r²SCAN run on trigonal V4Cd2C3 (#164), (0001) surface plane finished: WF = 4.40 eV
r2SCAN+rVV10 run on monoclinic TiS3 (#11) finished: B_0 = 44 GPa
PBEsol run on orthorhombic TiVB3 (#63), (010) surface plane finished: surface energy γ = 4.09 J/m²
r²SCAN run on rhombohedral Rh12Pt2As7 (#148) finished: B_0 = 209 GPa